First-principles data

Na4RuPtSb4 (space group C2/m) by r²SCAN+rVV10 → ΔEf -0.3 eV atom⁻¹
CdBiS2Br (space group C2/m, No. 12) by PBE → ΔEf -0.6 eV atom⁻¹
BeGeS3 (space group R3m, No. 160), -1.6% isotropic strain within the (0001) plane by r²SCAN+rVV10 → calculated Eg 0.9 eV
ordered PtNiSi0.5Ge1.5 (space group Pm, No. 6) by PBEsol → mean atomic volume 14 Å3/atom